1. Nb₂Rh₂GaBi (space group I4̄2d): r²SCAN shifted to the HSE06 gap long-wavelength index of refraction 4.54, electronic part of the relative permittivity (ε_el) 20.6, refractive index n (λ = 589 nm) 6.26, birefringence in the long-wavelength limit 0.002, optical anisotropy Δn (589 nm) 0.509, direct optical absorption onset E_onset at 1 μm⁻¹ 1.36 eV
2. MoMnSi (space group P6̄2m): DFT-r2SCAN stiffness coefficient c11 326 GPa, stiffness coefficient c12 100 GPa, stiffness coefficient c13 136 GPa, stiffness coefficient c33 269 GPa, stiffness coefficient c44 141 GPa